Calculated properties

Crystal; Symmetry; Theory; Calculated band gap [eV]; observed
Be4SeS3; P-43m, No. 215; HSE06; 3.57; -
Na2TiCl6; P-3m1; r2SCAN+U+rVV10; 2.52; -
Gd2Bi2Ti3O12; Pc; r2SCAN+U; 2.94; -
LiNa2K5Si8; Pbca, No. 61; HSE06; 2.21; -
In2Cs2O3; Pnc2, No. 30; HSE06; 2.44; -
TaTe5; Cmcm, No. 63; rev-vdW-DF2; 0.00; -
UAgS3; C2/m, No. 12; r²SCAN; 0.56; -
HfV4O12; Pbcn; r²SCAN; 2.93; -
Hf3As4; I-43d, No. 220; HSE06; 0.00; -
Al3CuSiAs4Se; P1, No. 1; HSE06; 1.82; -
Al3Fe2V; P-3m1, No. 164; r²SCAN; 0.00; -
TiZnO3; P1, No. 1; r2SCANh; 3.87; TiZnO3 (R-3): band gap 3.06 eV
CsSb3O8; P-3m1, No. 164; HSE06; 3.52; -
Mn2FeO3; I-4m2; r2SCAN+U; 0.46; -
SnF3; R-3, No. 148; DD-RSH-CAM with spin-orbit coupling; 6.51; -
ZnTcO3; Pca21; r²SCAN; 1.28; -
SnGeSi2; I-42d, No. 122; HSE06; 1.05; -
Ti4N5; Cmcm, No. 63; r²SCAN; 0.00; -
GaBeBO4; I-4, No. 82; r²SCAN; 4.84; -
RhTeI; R3m, No. 160; HSE06+D3; 0.39; -
GaKAs4; Pnma, No. 62; HSE06; 0.87; -
monoclinic Mo2HfO8; C2/c, No. 15; HSE06; 4.44; -
ReVFeSr3O9; P3m1, No. 156; r²SCAN; 0.00; -
TiSr3GeO7; I4mm, No. 107; HSE06; 3.42; -